scheelite-type LuVO4 in I41/a was studied in HSE06, where its hole conductivity effective mass (directional harmonic mean) equals 2.236 mₑ.
Within r²SCAN+D4, a neutral As vacancy (next to 3 Al and 1 In) in InAl3P2As2 in P3m1 (72-atom cell, from the pure elements) (remark: doubtful) is found to have a formation enthalpy of 4.26 eV.
Within PBEsol, K3Ta2BiO9 in P-3m1, No. 164 is found to have a computed maximum gap around the Fermi energy of 1.340 eV and a computed electronic gap between occupied and empty levels of 1.340 eV.
Within PBEsol+SOC, a neutral Mg monovacancy in MgIn2SnO6 in R3, No. 146 (40 atoms/cell) is found to have a net spin magnetisation per cell of 1.999 μB, a largest on-site spin moment of 0.276 μB and a largest magnitude of the atomic orbital moment μ_L of 0.002 μB.
Within r²SCAN+D3(BJ), a neutral O vacancy (site 5 of 8) in SrTi2O5 in C2 (48-atom cell) is found to have a net spin magnetisation per cell of 2 μB and a largest on-site spin moment of 0.653 μB.
PtTaNbTe6 in Cm, No. 8 was studied in BEEF-vdW, where its electronic density of states near the Fermi level (within about 0.4 eV) equals 0.321 states/eV per atom.
Within MS-PBEl, a neutral La interstitial in Mg2La3Pt2AuIn in Amm2 (36-atom cell) is found to have an electronic density of states near the Fermi level (within about 0.4 eV) of 0.637 states/eV per atom.
Within LDA, the Hf4InC2Sb (11-20) surface in P-6m2, No. 187 (d_slab = 6.7 Å) is found to have a WF of 3.59 eV.